First-principles data

triclinic C₆HCl₄NO₂ in P1̄ | r2SCAN+rVV10 | number of 2p electrons per carbon atom in filled states: 2.4 | C 2p-band center vs. VBM (occupied states): -5.23 eV | number of 1s electrons per hydrogen atom in filled states: 0.6 | H 1s-band center vs. VBM (occupied states): -5.68 eV | number of 2p electrons per oxygen atom in filled states: 4.3 | O 2p-band center vs. VBM (occupied states): -4.12 eV
orthorhombic YPd₂Sn₄ in Pnma | r²SCAN | number of 5p electrons per tin atom in filled states: 2.6 | EF-referenced center of mass of the occupied Sn 5p partial DOS: -3.55 eV
monoclinic digallium triselenide in P2₁/c | r2SCAN+rVV10 | number of 4s electrons per gallium atom in filled states: 1.0 | Ga 4s-band center vs. VBM (occupied states): -7.01 eV | number of 4p electrons per gallium atom in filled states: 1.7 | number of 4p electrons per selenium atom in filled states: 4.4 | Se 4p-band center vs. VBM (occupied states): -2.50 eV
orthorhombic TlAlVF₆ in Imma | r2SCAN+U | number of 6s electrons per thallium atom in filled states: 1.9 | Tl 6s-band center vs. VBM (occupied states): -5.60 eV | number of 6p electrons per thallium atom in filled states: 0.3 | Tl 6p-band center vs. VBM (occupied states): -6.62 eV | number of 3p electrons per aluminum atom in filled states: 0.5 | Al 3p-band center vs. VBM (occupied states): -8.23 eV
La3AlSn3 in C2/m | r²SCAN | number of 5s electrons per tin atom in filled states: 1.3 | EF-referenced center of mass of the occupied Sn 5s partial DOS: -7.40 eV | number of 5p electrons per tin atom in filled states: 2.7 | EF-referenced center of mass of the occupied Sn 5p partial DOS: -2.24 eV
orthorhombic La₃Ag₂Zn₂Si₄ in Immm | r²SCAN | number of 5d electrons per lanthanum atom in filled states: 2.3 | EF-referenced center of mass of the occupied La 5d partial DOS: -2.53 eV | number of 4f electrons per lanthanum atom in filled states: 0.2 | EF-referenced center of mass of the occupied La 4f partial DOS: -1.92 eV | number of 4d electrons per silver atom in filled states: 9.7 | EF-referenced center of mass of the occupied Ag 4d partial DOS: -5.72 eV
rhombohedral SrY₃Rh₈ in R3m | r²SCAN | number of 4d electrons per yttrium atom in filled states: 2.0 | EF-referenced center of mass of the occupied Y 4d partial DOS: -2.47 eV | number of 4d electrons per rhodium atom in filled states: 8.3 | EF-referenced center of mass of the occupied Rh 4d partial DOS: -2.41 eV
hexagonal SrIr₂ in P6₃/mmc | r²SCAN | number of 5d electrons per iridium atom in filled states: 8.1 | EF-referenced center of mass of the occupied Ir 5d partial DOS: -2.57 eV
hexagonal LaCu₃Ga₂ in P6₃/mmc | r²SCAN | number of 4s electrons per gallium atom in filled states: 1.3 | EF-referenced center of mass of the occupied Ga 4s partial DOS: -6.48 eV | number of 4p electrons per gallium atom in filled states: 2.5 | EF-referenced center of mass of the occupied Ga 4p partial DOS: -2.65 eV
PtBi2Te in Pnma | r2SCAN+rVV10 | number of 5s electrons per tellurium atom in filled states: 1.9 | EF-referenced center of mass of the occupied Te 5s partial DOS: -11.71 eV | number of 5p electrons per tellurium atom in filled states: 4.3 | EF-referenced center of mass of the occupied Te 5p partial DOS: -3.33 eV
monoclinic C₂H₄O₆P₂Sn₂ in P2₁/c | r2SCAN+rVV10 | number of 2p electrons per carbon atom in filled states: 3.4 | C 2p-band center vs. VBM (occupied states): -4.88 eV | number of 3p electrons per phosphorus atom in filled states: 1.3 | P 3p-band center vs. VBM (occupied states): -5.88 eV | number of 2p electrons per oxygen atom in filled states: 5.0 | O 2p-band center vs. VBM (occupied states): -3.70 eV
triclinic C₂₆H₂₆Cu₂N₈O₈ in P1̄ | r2SCAN+rVV10 | number of 3d electrons per copper atom in filled states: 9.3 | Cu 3d-band center vs. VBM (occupied states): -2.26 eV | number of 2p electrons per carbon atom in filled states: 2.6 | C 2p-band center vs. VBM (occupied states): -5.60 eV | number of 2p electrons per oxygen atom in filled states: 4.7 | O 2p-band center vs. VBM (occupied states): -3.70 eV
Tl2Gd3Cu5S8 in Cm | r²SCAN | number of 3d electrons per copper atom in filled states: 9.7 | Cu 3d-band center vs. VBM (occupied states): -2.12 eV | number of 3p electrons per sulfur atom in filled states: 4.8 | S 3p-band center vs. VBM (occupied states): -3.48 eV
monoclinic BiGaSe₃ in P2₁/m | r2SCAN+rVV10 | number of 4p electrons per selenium atom in filled states: 4.5 | Se 4p-band center vs. VBM (occupied states): -2.40 eV
Na2PbHf2Te6 in C2/m | r2SCAN+rVV10 | number of 5p electrons per tellurium atom in filled states: 4.6 | Te 5p-band center vs. VBM (occupied states): -2.12 eV
monoclinic magnesium dimolybdate in P2₁/c | r²SCAN | number of 4d electrons per molybdenum atom in filled states: 3.4 | Mo 4d-band center vs. VBM (occupied states): -3.47 eV | number of 2p electrons per oxygen atom in filled states: 4.8 | O 2p-band center vs. VBM (occupied states): -1.85 eV